First-principles data

LDA predicts that polar Pca2₁ HfO2 with cation-site fractions of 3.12% Sc and 3.12% P (unstressed, one Hf30ScPO64 SQS, uniform polarization inversion, polar → tetragonal → reversed polar) (remark: not checked against measurements; the tetragonal structure is distorted) has a ferroelectric switching barrier of 48.1 meV per formula unit, a total energy change on polarization reversal with the dopant configuration frozen of 1.2 meV per formula unit and a half the switched polarization along c of 51.7 μC/cm2.
GGA-PBEsol predicts that S-for-anion substituted Pca21 ZrO2, 3.12% of the anion sites (mechanically free Zr32O62S2 cell, single-domain switching by way of Pbcm, oxygen traversing the cation layers) (remark: not checked against measurements) has a ferroelectric switching barrier of 92.7 meV per formula unit, a total energy change on polarization reversal with the dopant configuration frozen of 0.1 meV per formula unit and a half the switched polarization along c of 58.4 μC/cm2.